Formula & Symmetry & System & Theory & Remark & Ground-state Bader charge of Hf [e] & Defect-induced change in the Bader charge on hafnium [e] \\
\hline
monoclinic hafnia & P2$_{1}$/c & defect pair of substitutional In on the Hf site and the O vacancy, charge -3, on the O site with 3 Hf at 2.04 to 2.14 Å, atom: Hf with 6 O at 2.12 to 2.26 Å, 2.0 Å from the defect & r2SCAN meta-GGA & the vacancy's electrons may be shared out unevenly & 2.06 & -0.59 \\